{"formula": "rutile magnesium fluoride", "case": "Ru in an interstitial position (Ruᵢ)", "xc": "r2SCAN with HSE06 band edges", "remark": "a lower state may be missing; less sure for a partly filled d or f shell; the host's gap may be too narrow", "transition level ε(0/+) measured from the VBM [eV]": 6.74, "transition level ε(0/+) measured down from the CBM [eV]": 2.73, "transition level ε(-/0) measured from the VBM [eV]": 8.28, "transition level ε(-/0) measured down from the CBM [eV]": 1.19, "transition level ε(2-/-) measured from the VBM [eV]": 8.85, "transition level ε(2-/-) measured down from the CBM [eV]": 0.62}
{"formula": "gallium aluminum phosphide GaAl₃P₄", "sg": "P4̄3m, no. 215", "case": "H in an interstitial position (Hᵢ), alloy with ordered site occupancies", "xc": "hybrid DFT (HSE06)", "remark": "a lower state may be missing", "transition level ε(-/+) measured from the VBM [eV]": 1.36, "transition level ε(-/+) measured down from the CBM [eV]": 0.94}
{"formula": "gallium aluminum phosphide Ga₃AlP₄", "sg": "P4̄3m, no. 215", "case": "O dopant on a P site (O_P), alloy with ordered site occupancies", "xc": "DD-RSH-CAM", "remark": "a charge may not be stable; this method missed its lab check", "transition level ε(0/+) measured from the VBM [eV]": 1.52, "transition level ε(0/+) measured down from the CBM [eV]": 0.86, "transition level ε(-/0) measured from the VBM [eV]": 1.54, "transition level ε(-/0) measured down from the CBM [eV]": 0.84}
{"formula": "HfZrO4", "sg": "Pc", "case": "interstitial N, net spin 1 μB at charge -2 and 0 μB at charge -3", "xc": "DD-r2SCAN", "remark": "one charge is never the lowest (negative U); the same atoms are lower as another defect", "transition level ε(3-/2-) measured from the VBM [eV]": 3.18, "transition level ε(3-/2-) measured down from the CBM [eV]": 3.15}
{"formula": "wurtzite InN", "sg": "P63mc", "case": "Sr on In's site", "xc": "r2SCAN with HSE06 band edges", "remark": "an unsure finite-size correction; may be too deep; this method missed its lab check", "transition level ε(-/0) measured from the VBM [eV]": 0.56, "transition level ε(-/0) measured down from the CBM [eV]": 0.12}
{"formula": "Ge₄Se₃S", "sg": "P1̄, no. 2", "case": "I dopant on a S site (I_S), alloy with ordered site occupancies", "xc": "DD-RSH-CAM + a hydrogenic model with r2SCAN's band mass", "remark": "this method missed its lab check", "transition level ε(0/+) measured from the VBM [eV]": 1.40, "transition level ε(0/+) measured down from the CBM [eV]": 0.01}
{"formula": "molybdenite (molybdenum disulfide)", "sg": "P6₃/mmc, no. 194", "case": "Cu dopant on a Mo site (Cu_Mo)", "xc": "hybrid DFT (HSE06)", "remark": "a less sure level; less sure for a partly filled d or f shell; a charge may not be stable; this method missed its lab check", "transition level ε(2-/-) measured from the VBM [eV]": 1.09, "transition level ε(2-/-) measured down from the CBM [eV]": 0.26}
{"formula": "an extra Co atom in amorphous La2O3", "case": "mean over cells' lowest sites", "xc": "PBEsol on r2SCAN geometries", "remark": "not checked against measurements; a learned potential made the glass; this method may prefer other sites", "transition level ε(+/2+) measured from the VBM [eV]": 1.16}